DFT (PBEsol) predicts that SrMo2S6 (C2/m) (remark: doubtful) has a directional harmonic mean hole mass ⟨1/m_h*⟩⁻¹ of 0.430 mₑ.
HLE16 gives Sc₄Si₃GeO₁₄ (P1, triclinic) a directional harmonic mean hole mass ⟨1/m_h*⟩⁻¹ of 2.784 mₑ.
r2SCAN meta-GGA predicts that Na5HCl2F2 (C2/m) (remark: doubtful) has a directional harmonic mean hole mass ⟨1/m_h*⟩⁻¹ of 4.503 mₑ.
r2SCAN meta-GGA gives BaAlSnH (P3m1, trigonal) a directional harmonic mean hole mass ⟨1/m_h*⟩⁻¹ of 0.219 mₑ.
DFT-LDA gives SrTiO3 (R3m) (remark: doubtful) a directional harmonic mean hole mass ⟨1/m_h*⟩⁻¹ of 1.097 mₑ.
r2SCAN meta-GGA predicts that BeCdGe2As4 (I-4) has a directional harmonic mean hole mass ⟨1/m_h*⟩⁻¹ of 0.130 mₑ, a Voigt–Reuss–Hill shear modulus of 41.68 GPa, a Hill Young's modulus E_H of 104.0 GPa, an E_mix (ref. CdGeAs₂ and BeGeAs₂, both I4̄2d) of 39.18 meV/atom, a Hill-averaged Poisson ratio of 0.248 and a v_L (polycrystal) of 4.876 km s⁻¹.
r2SCAN meta-GGA gives KCdBiCl6 (P312) (remark: doubtful) a directional harmonic mean hole mass ⟨1/m_h*⟩⁻¹ of 5.811 mₑ.
r2SCAN meta-GGA gives ScAl₃Te₆ (R3, rhombohedral) a directional harmonic mean hole mass ⟨1/m_h*⟩⁻¹ of 0.327 mₑ, a Voigt–Reuss–Hill shear modulus of 22.28 GPa, a Hill Young's modulus E_H of 56.61 GPa, an E_mix (ref. Sc₂Te₃ and Al₂Te₃, both R3̄) of 31.11 meV/atom, a Hill-averaged Poisson ratio of 0.270 and a v_L (polycrystal) of 3.669 km s⁻¹.
DFT (PBEsol) predicts that Sc₅CuSe₆S₂ (R3m, rhombohedral) has a directional harmonic mean hole mass ⟨1/m_h*⟩⁻¹ of 0.950 mₑ and an E_mix (ref. Sc₅CuS₈ and Sc₅CuSe₈, both F4̄3m) of 2.157 meV/atom.
r2SCAN meta-GGA gives KTlCl₂ (R3m, rhombohedral) (remark: doubtful) a directional harmonic mean hole mass ⟨1/m_h*⟩⁻¹ of 1.583 mₑ.
r2SCAN meta-GGA predicts that Li2Ba2BiSb (Imma) has a directional harmonic mean hole mass ⟨1/m_h*⟩⁻¹ of 0.216 mₑ and an E_mix (ref. LiBaBi and LiBaSb, both P4/nmm) of 1.170 meV/atom.
DFT-LDA gives ZrSe₂I₂ (C2/m, monoclinic) a directional harmonic mean hole mass ⟨1/m_h*⟩⁻¹ of 1.810 mₑ.
HSE06 hybrid DFT gives Ba₂UMnS₂O₄ (I4/mmm, tetragonal) (remark: doubtful) a directional harmonic mean hole mass ⟨1/m_h*⟩⁻¹ of 0.993 mₑ.
r2SCAN meta-GGA predicts that SrLiBiTe₃ (P2₁/m, monoclinic) has a directional harmonic mean hole mass ⟨1/m_h*⟩⁻¹ of 0.658 mₑ.
optB88-vdW gives HfZrTiS₆ (Cm, monoclinic) a directional harmonic mean hole mass ⟨1/m_h*⟩⁻¹ of 0.322 mₑ.
rVV10 predicts that GeSSe (Pccm) has a directional harmonic mean hole mass ⟨1/m_h*⟩⁻¹ of 2.128 mₑ and an ω_max(Γ) of the simulation cell of 405.5 cm^-1.
r2SCAN meta-GGA predicts that Mn₂Ti₃O₈ (C2/m, monoclinic) (remark: not the ground state) has a directional harmonic mean hole mass ⟨1/m_h*⟩⁻¹ of 2.492 mₑ and a largest atomic spin magnetic moment of 4.504 μ_B.
GLLB-SC predicts that a two-dimensional crystal of Janus SnSSe (P3m1, trigonal) (5 monolayers) has a directional harmonic mean hole mass ⟨1/m_h*⟩⁻¹ of 0.439 mₑ.
optPBE-vdW predicts that Ba₂MgF₆ (I4/mmm, tetragonal) (remark: doubtful) has a directional harmonic mean hole mass ⟨1/m_h*⟩⁻¹ of 2.557 mₑ.
DFT-LDA predicts that Bi₅SbSe₃Te₆ (Cm, monoclinic) (remark: doubtful: the gap is so narrow that the bands may be inverted) has a directional harmonic mean hole mass ⟨1/m_h*⟩⁻¹ of 0.190 mₑ.
r2SCAN+rVV10 gives KSrBr₃ (Cmcm, orthorhombic) a directional harmonic mean hole mass ⟨1/m_h*⟩⁻¹ of 1.374 mₑ.
r2SCAN+D3(BJ) gives a two-dimensional crystal of Hf₂SSe₃ (P2₁/m, monoclinic) (2 monolayers) a directional harmonic mean hole mass ⟨1/m_h*⟩⁻¹ of 0.209 mₑ.
mTASK predicts that In₂AlNP₂ (Imm2, orthorhombic) has a directional harmonic mean hole mass ⟨1/m_h*⟩⁻¹ of 0.251 mₑ.
rev-vdW-DF2 gives ZrTiSnS₆ (P1, triclinic) a directional harmonic mean hole mass ⟨1/m_h*⟩⁻¹ of 0.931 mₑ.
TPSS predicts that Bi₂Sb₄O₈BrCl (I4/mmm, tetragonal) has a directional harmonic mean hole mass ⟨1/m_h*⟩⁻¹ of 0.753 mₑ.
r2SCAN+rVV10 gives LaCrF₆ (Fm3̄m, cubic) (remark: doubtful) a directional harmonic mean hole mass ⟨1/m_h*⟩⁻¹ of 8.467 mₑ.
r2SCAN meta-GGA predicts that Ag4Al3InSe8 (C2) has a directional harmonic mean hole mass ⟨1/m_h*⟩⁻¹ of 0.454 mₑ and an E_mix (ref. AgInSe₂ and AgAlSe₂, both I4̄2d) of 3.850 meV/atom.
GAM gives Bi₄O₇ (P1̄, triclinic) (remark: doubtful) a directional harmonic mean hole mass ⟨1/m_h*⟩⁻¹ of 2.086 mₑ.
DFT (PBEsol) predicts that Na₂SnICl₃ (Amm2, orthorhombic) has a directional harmonic mean hole mass ⟨1/m_h*⟩⁻¹ of 0.991 mₑ, a Voigt–Reuss–Hill shear modulus of 8.08 GPa, a Hill Young's modulus E_H of 20.93 GPa, an ω_max(Γ) of the simulation cell of 190.7 cm^-1, an E_mix (ref. Na₂SnI₄ and Na₂SnCl₄, both Cmmm) of -4.580 meV/atom and a Hill-averaged Poisson ratio of 0.295.
TASK predicts that In₄GaP₄As (Imm2, orthorhombic) has a directional harmonic mean hole mass ⟨1/m_h*⟩⁻¹ of 0.212 mₑ.
TASK predicts that In2Si2O7 (Fd-3m) has a directional harmonic mean hole mass ⟨1/m_h*⟩⁻¹ of 1.599 mₑ.
r2SCAN meta-GGA gives SnSi2GeSe8 (C2) (remark: doubtful) a directional harmonic mean hole mass ⟨1/m_h*⟩⁻¹ of 0.620 mₑ.